Calculated properties

| compound | space group | system | method | result |
|---|---|---|---|---|
| TiCo2Al | - | (100) film, about 9 Å thick (on the ordered crystal's own axes), with Mg for the outermost Al | vdW-DF-C09 | spin polarisation of the electronic states near the Fermi level -23.03 %; maximum local spin moment 0.985 Bohr magnetons |
| Sn3GeO8 | Immm | - | MACE-MPA-0 (machine-learned potential) | E_form -1.79 eV/atom |
| MnIr3 | I4/mmm | - | OFR2 | density of states N(E) averaged over approximately EF ± 0.4 eV 0.902 states/eV per atom; maximum local spin moment 3.068 Bohr magnetons |
| Y5SnTe4 | I4/m | neutral Te vacancy, 30-atom cell | r2SCAN | mean outward NN displacement Δr around the defect -0.090 angstrom; maximum change in position of a host atom 0.119 angstrom |
| orthorhombic Ti5Te | Cmmm | (100) surface, 6.0 Å film | MVS | electron work function 3.81 eV |
| hexagonal Ga5PtSc3 | P-62m | - | PBEsol | lowest zone-center optical phonon frequency (negative if imaginary) 96.69 cm⁻¹ |
| monoclinic ZrHf5CO2 | Cm | - | r2SCAN | volume 15.7 A^3/atom |
| ZrAu2 | I4/mmm | - | r2SCAN | E_form -0.64 eV/atom |